With DFT (r2SCAN), we obtain for Ga₃AsSb₂ (space group P3m1) (on the lattice of Al3AsSb2) a mean distance to the nearest neighbour of 2.566 Å and a mean distance from the Ga site to its 4 nearest neighbours of 2.608 Å.

With DFT (r2SCAN), we obtain for HfBaAs₂O₈ (space group C2/m) (on the lattice of BaTiAs2O8) a mean distance to the nearest neighbour of 1.790 Å and a mean distance from the Hf site to its 6 nearest neighbours of 2.053 Å.

Calculations on AuAgNa₂Se₂ (space group P-6m2) (on the lattice of Na2AgAuTe2) with DFT (r2SCAN) yield a mean distance to the nearest neighbour of 2.950 Å and a mean distance from the Se site to its 3 nearest neighbours of 2.715 Å.

With hybrid DFT (HSE06), we obtain for Ag2GeS2Te (space group Cmc21) (+1.5% shear strain between [010] and [001]) a mean distance to the nearest neighbour of 2.386 Å, a shortest distance from S to its first shell of neighbours of 2.195 Å and a longest distance from S to its first shell of neighbours of 2.581 Å.

With r2SCAN+rVV10, we obtain for GaGeSbSe₄ (space group R3m) (on the lattice of ScGeSbSe4) a mean distance to the nearest neighbour of 2.660 Å and a mean distance from the Ga site to its 6 nearest neighbours of 2.670 Å.

With DFT (r2SCAN), we obtain for In5AlAs6 (space group P-4m2) (on the lattice of In5AlP6) a mean distance to the nearest neighbour of 2.514 Å and a mean distance from the As site to its 4 nearest neighbours of 2.527 Å.

Calculations on Ge₂SSe₃ (space group Pm) (on the lattice of Hf2SSe3) with r2SCAN+D3(BJ) yield a mean distance to the nearest neighbour of 2.540 Å and a mean distance from the Ge site to its 6 nearest neighbours of 2.578 Å.

With hybrid DFT (HSE06), we obtain for Cu₂BaTe₂ (space group P-3m1) (on the lattice of SrCu2Te2) a mean distance to the nearest neighbour of 2.779 Å and a mean distance from the Ba site to its 12 nearest neighbours of 3.531 Å.

Calculations on rutile germanium dioxide (+1.8% shear strain between [001] and [100]) with DFT (r2SCAN) yield a mean distance to the nearest neighbour of 1.868 Å, a shortest distance from O to its first shell of neighbours of 1.868 Å and a longest distance from O to its first shell of neighbours of 1.908 Å.

With DFT (r2SCAN), we obtain for Au₂TiMg (space group P6₃/mmc) (on the lattice of MgScAu2) a mean distance to the nearest neighbour of 2.767 Å and a mean distance from the Ti site to its 8 nearest neighbours of 2.956 Å.

Calculations on Cu₄CaAs₂ (space group R-3m) (+4.5% shear strain between [0001] and [1-100]) with DFT (r2SCAN) yield a mean distance to the nearest neighbour of 2.499 Å, a shortest distance from Cu to its first shell of neighbours of 2.413 Å and a longest distance from Cu to its first shell of neighbours of 3.141 Å.

Calculations on gold monosulfide (space group C2/m) (-2.25% biaxial strain in the (100) plane, other dimensions held) with HSE06+D3 yield a mean distance to the nearest neighbour of 2.303 Å, a shortest distance from Au to its first shell of neighbours of 2.290 Å and a longest distance from Au to its first shell of neighbours of 2.341 Å.

Calculations on MoTa₄Ti (space group C2/m) (+1.5% uniaxial strain along [100], other dimensions held) with DFT (r2SCAN) yield a mean distance to the nearest neighbour of 2.785 Å, a shortest distance from Mo to its first shell of neighbours of 2.749 Å and a longest distance from Mo to its first shell of neighbours of 2.813 Å.

With DFT (r2SCAN), we obtain for MgCdZn2TeSe3 (space group Cm) (+0.75% shear strain between [010] and [001]) a mean distance to the nearest neighbour of 2.530 Å, a shortest distance from Zn to its first shell of neighbours of 2.465 Å and a longest distance from Zn to its first shell of neighbours of 2.638 Å.

With DFT (r2SCAN), we obtain for ScMgNO (space group P4/mmm) (+2.4% uniaxial strain along [001], other dimensions held) a mean distance to the nearest neighbour of 2.203 Å, a shortest distance from O to its first shell of neighbours of 2.203 Å and a longest distance from O to its first shell of neighbours of 2.238 Å.

With DFT (r2SCAN), we obtain for CuMoZrHf (space group F-43m) (on the lattice of HfZrMoIr) a mean distance to the nearest neighbour of 2.842 Å and a mean distance from the Cu site to its 8 nearest neighbours of 2.842 Å.

Calculations on MoW₂TaAs₄ (space group Amm2) (on the lattice of TaW2MoP4) with DFT (r2SCAN) yield a mean distance to the nearest neighbour of 2.468 Å and a mean distance from the As site to its 6 nearest neighbours of 2.474 Å.

Calculations on NaPS₂ (space group C2/c) (on the lattice of NaAsS2) with DFT (PBEsol) yield a mean distance to the nearest neighbour of 2.312 Å and a mean distance from the P site to its 2 nearest neighbours of 2.138 Å.

With hybrid DFT (HSE06), we obtain for VCu₂NaSe₄ (space group P-42m) (on the lattice of AgCu2VSe4) a mean distance to the nearest neighbour of 2.378 Å and a mean distance from the Na site to its 4 nearest neighbours of 2.660 Å.

Calculations on Ru₂CaGeAs (space group I4mm) (on the lattice of SrRu2GeAs) with DFT (r2SCAN) yield a mean distance to the nearest neighbour of 2.615 Å and a mean distance from the Ca site to its 22 nearest neighbours of 3.578 Å.

With DFT (r2SCAN), we obtain for scandium monogermanide (space group Cmcm) (+3% shear strain between [001] and [100]) a mean distance to the nearest neighbour of 2.682 Å, a shortest distance from Ge to its first shell of neighbours of 2.612 Å and a longest distance from Ge to its first shell of neighbours of 3.037 Å.

Calculations on AlRuBa₂O₆ (space group Fm-3m) (+4.5% shear strain between [110] and [001]) with hybrid DFT (HSE06) (remark: not the ground state) yield a mean distance to the nearest neighbour of 2.121 Å, a shortest distance from Ba to its first shell of neighbours of 2.737 Å and a longest distance from Ba to its first shell of neighbours of 2.825 Å.

With hybrid DFT (HSE06), we obtain for OsNaCsO₄ (space group I-4) (on the lattice of RbNaOsO4) a mean distance to the nearest neighbour of 2.024 Å and a mean distance from the Cs site to its 8 nearest neighbours of 3.107 Å.

Calculations on RuVSi (space group I4mm) (on the lattice of MoRuSi) with DFT (r2SCAN) yield a mean distance to the nearest neighbour of 2.539 Å and a mean distance from the V site to its 14 nearest neighbours of 2.801 Å.